Computed values

crystal & symmetry & method & remark & ballistic conductance per cross-sectional area of the bulk crystal for [1$\bar{2}$10] transport at room temperature [×10¹⁵ S/m²] \\
\hline
trigonal Ta$_2$N (ditantalum nitride) & P$\bar{3}$m1, no. 164 & r2SCAN meta-GGA & not checked against measurements & 0.703 \\